DFT results

gaseous BiH was studied in PBE0-D3(BJ) (remark: spin-orbit coupling is treated only roughly), where its r(Bi-H) between the central atom and the ligand equals 1.792 angstrom, its central Bi atomic charge from intrinsic atomic orbitals equals 0.09 e and its atoms-in-molecules (AIM) charge of the central Bi atom equals 0.29 e.
Within r²SCAN-D4//ωB97X-D3(BJ), the gas-phase dissociative electron attachment e⁻ + GeMe3(CH2tBu) → GeMe2(CH2tBu)⁻ + CH3 (remark: not checked against measurements) is found to have a thermochemical reaction threshold ΔE(0 K) of 1.85 eV.
An O atom (neighbours Zn at 1.90 Å (which has 4 O), In at 2.06 Å (5 O), In at 2.11 Å (4 O); 2.69 Å from the defect) at an O vacancy holding one H (charge 0; as H on metal; the missing O was bonded to 1 In, 1 Ga and 1 Zn; nearest metals Ga at 1.7 Å, Zn at 1.9 Å, Zn at 2.9 Å, In at 3.1 Å and In at 3.6 Å) in reduced-density amorphous InGaZnO₄ (ρ = 5.24 g cm⁻³) was studied in HSE06 on r²SCAN geometries (remark: not checked against measurements; a learned potential made the glass; it may ionize in a larger cell), where its A_iso(¹⁷O) equals -110 MHz, its principal ¹⁷O HFCC (smallest in magnitude) equals -100 MHz, its intermediate-magnitude ¹⁷O A-tensor principal component equals -101 MHz and its largest-magnitude principal component of the oxygen-17 hyperfine interaction equals -130 MHz.
Within ωB97M-V//ωB97X-D3(BJ), the gas-phase ion-pair formation e⁻ + SiH(vinyl) → Si(vinyl)⁺ + H⁻ + e⁻ (remark: not checked against measurements) is found to have a thermochemical reaction threshold ΔE(0 K) of 9.06 eV.
the elementary step CH₃CHCH₂* + * → CH₃CHCH* + H* on Ru(101̄1) was studied in rev-vdW-DF2 (remark: not checked against measurements), where its surface reaction energy ΔE, each adsorbate in its own cell equals -0.36 eV.
Within r²SCAN, an In atom (bonded to 5 O at 2.11 to 2.19 Å) in amorphous indium gallium zinc oxide with an atomic ratio of In:Ga:Zn = 4:2:3 (defect-free, quenched sample 5) (remark: such values missed their lab check, which had only other elements; a learned potential made the glass) is found to have a ¹¹⁵In quadrupolar coupling constant C_Q of 194 MHz and an asymmetry parameter η of the electric field gradient tensor of 0.63.
Within RPBE, F migration by the interstitial mechanism in MnP-type NiSi [Pnma] (path: the lowest for long-range travel along one line) (remark: a rival form or path lies close; not checked against measurements) is found to have a migration volume (positive if pressure raises the barrier) of -2.4 Å3, a strain derivative of the migration barrier for biaxial strain in the (001) plane (tensile positive) of 14 meV/% and a strain coefficient of the migration energy under uniaxial tension along [100] of 18 meV/%.
Within rev-vdW-DF2, N/Rh(111) (the most weakly bound atom of an adsorbed layer of 5.3 N atoms/nm² (3 per cell), with the others left on the surface, most stable site) is found to have a N local vibrational mode (LVM) frequency, lowest of three, host frozen of 460 cm⁻¹, a vibrational wavenumber of N in the frozen host (intermediate mode of three) of 464 cm⁻¹ and a N vibrational frequency (highest of three modes, frozen lattice) of 564 cm⁻¹.